First-principles data

Co6FeMn5 (Cmmm, No. 65) / PBEsol / lowest zone-center optical phonon frequency (negative if imaginary) 152.1 cm^-1
SnGaBaSb3 (P21/m, No. 11) / PBEsol / incompressibility 28 GPa
V2Pb3BaO8 (Amm2, No. 38) / r2SCAN (remark: doubtful: the cell and its end members may not have kept one structure) / mixing enthalpy with respect to I4/mmm Ba2VO4 and I4/mmm Pb2VO4 -5.062 meV atom⁻¹
InMg5(100) surface (Amm2, No. 38), 9.7 Å thin film / LDA / vacuum work function 3.70 eV
Ga2Mo3TiC2(11-20) surface (P3m1, No. 156), 4.5 Å thin film / r2SCAN / density of states within about 0.2 eV of the Fermi energy 0.580 states/eV per atom
GaAlAsSb (Pmc21) / PBEsol / heat of formation -0.22 eV atom⁻¹
Al5AsSb4 (Imm2), (100) surface, 4.3 Å film / r2SCAN / electron affinity χ 3.67 eV
VNbC (P3m1, No. 156), Nb(V)^× defect (site 2 of 3), 36-atom supercell, elemental reference states / HSE06 (remark: doubtful: it includes the strain energy of another functional's geometry) / defect formation energy -0.23 eV
Sn2Se3(001) surface (Pnma, No. 62), 14.3 Å thin film / MS1 / calculated electronic band gap 0.63 eV
4M-YSeF / PBE0 / calculated maximum bandgap in the neighbourhood of the Fermi energy 3.740 eV / calculated energy gap between occupied and unoccupied states 3.740 eV
MoSrF6 (I4/m, No. 87) / PBEsol / net spin moment 0.25 μB per atom
CuAu6Pd (P4/mmm, No. 123), V(Au)^× defect (next to 8 Au and 4 Cu), 32-site supercell / r2SCAN / average outward relaxation of the first-neighbor shell around the defect -0.065 Å / greatest distance moved by any host atom 0.102 Å
Zn6Ag3Au2 (C2/m, No. 12) / SevenNet-l3i5 (machine-learned potential) (remark: without LO-TO splitting) / ω_max(Γ) 201 cm^-1
Pt2TaSSe5 (Cm, No. 8) / SG4 (remark: doubtful: it includes the strain energy of another functional's geometry) / heat of formation -0.46 eV atom⁻¹
FeNb8(010) surface (Fmmm, No. 69), 19.4 Å thin film / r2SCAN / density of states within about 0.2 eV of the Fermi energy 0.919 states/eV per atom
SnAg2Pd3 (P2/m, No. 10), Pt(Pd) defect (next to 6 Ag, 4 Pd and 2 Sn), 1/12 substitution / PBEsol / ΔE_sub 0.18 eV
ordered MoS0.5Te1.5 (Pmn21, No. 31), 2D sheet, 1 ML / evGW0@r²SCAN / calculated electronic band gap 1.94 eV
Ir3Pt (I4/mmm), neutral Ir vacancy (site 2 of 2), 32-atom cell / optB86b-vdW / density of states within about 0.4 eV of the Fermi energy 1.152 states/eV per atom
TaLi3SSe3 (R3m, No. 160) / DD-r²SCANH / calculated maximum bandgap in the neighbourhood of the Fermi energy 5.044 eV / calculated energy gap between occupied and unoccupied states 5.044 eV
CuLaSrSe3(010) surface (P21/m, No. 11), 10.3 Å thin film / PBEsol / electron affinity χ 3.70 eV
LaRh6Ge4 (P-6m2), Si substituting for Ge (9-fold site), 8.33% Si / HSE06 / density of states within about 0.4 eV of the Fermi energy 0.284 states/eV per atom
Sn2BO3Cl (P321, No. 150) / PBEsol / CBM effective mass 0.75 m_0
Pb4Mg3S7 (R-3m, No. 166), V(S)^× defect (site 4 of 4), 42-site supercell / r2SCAN / average outward relaxation of the first-neighbor shell around the defect 0.292 Å / greatest distance moved by any host atom 0.348 Å
AuPtRh2Mg4 (R-3m, No. 166) / BEEF-vdW / density of states within about 0.2 eV of the Fermi energy 0.193 states/eV per atom